DFT results

Calculations on [Au(C6H4N3)(H2O)] in aqueous solution (linear, singlet, ligand bound by 1 ring N; ligand, in any protonation state: benzotriazole) with B3LYP-D4/C-PCM with 12 explicit outer waters yield an average Au–N(ring) bond length of 2.006 angstrom, a mean Au–O(aqua) distance of 2.063 angstrom, a number of hydrogen bonds donated to outer-sphere water molecules of 2 and a number of hydrogen bonds donated to the solute by outer-shell water molecules of 2.
With B3LYP-D4/C-PCM with 12 explicit outer waters, we obtain for the aqueous species Au(C3H4N2)(OH)(H2O)2²⁺ (square planar, singlet, ligand bound by 1 ring N, protonated at ring N; ligand, in any protonation state: imidazole) an average Au–N(ring) bond length of 2.000 angstrom, a mean Au–O(hydroxido) bond length of 1.965 angstrom, a mean Au–O(aqua) distance of 2.030 angstrom, a number of hydrogen bonds donated to outer-sphere water molecules of 5 and a number of hydrogen bonds donated to the solute by outer-shell water molecules of 1.